Computed values

r²SCAN predicts that the Σ11 (441)/(-2-25)[1-10] asymmetric tilt grain boundary in fcc Rh (remark: a lower structure may exist; may depend on the cell's size) has a minimum Rh-Rh internuclear distance of 2.38 Å.